According to r²SCAN, tetragonal Ba2Pd3PtIn4 (#115) has a formation enthalpy of -0.70 eV per atom. At the r²SCAN+U+rVV10 level, triclinic RbCrCl3 (#2) shows a magnetization M of 0.00 μB per atom. According to r²SCAN+rVV10, monoclinic Mn2Zr3Se8 (#12) has a magnetization M of 0.00 μB per atom. According to r²SCAN, rhombohedral LaAgPoS (#166) has a r²SCAN bandgap excluding SOC of 1.52 eV.